Computed values

| Formula | Symmetry | Method | Result |
|---|---|---|---|
| TaFr$_{2}$Br$_{6}$ | Fm$\bar{3}$m | r2SCAN+rVV10 | formation energy -1.54 eV atom⁻¹ |
| YCo3P2 | C2/m | r2SCAN | unscreened plasma frequency 1.99 eV; Fermi velocity v$_{F}$ (rms) 2.38 ×10⁵ m/s; ρ$_{0λ}$ product 31.2 ×10⁻¹⁶ Ω m²; minimum unscreened plasma frequency 1.06 eV; maximum plasma frequency 2.37 eV; ρλ product along the best axis 22.2 ×10⁻¹⁶ Ω m² |